DFT results

| Crystal | Symmetry | Method | Density of electronic states g(E) within roughly 0.4 eV on either side of the Fermi level [states/eV per atom] |
|---|---|---|---|
| LaIr3Pt2 | #191 | r2SCAN+SOC | 0.817 |